Calculated properties

crystal & symmetry & theory & result \\
\hline
Cr$_{2}$NiS$_{4}$ & #227 & DFT (r2SCAN) & states at the Fermi level 0.62 per eV per atom \\
Na$_{3}$CuAsO$_{7}$C & #11 & r²SCAN+U & mean Bader charge (Na) 0.89 e; mean Bader charge (Cu) 1.27 e; mean Bader charge (C) 2.34 e; mean Bader charge (As) 2.79 e; mean Bader charge (O) -1.30 e \\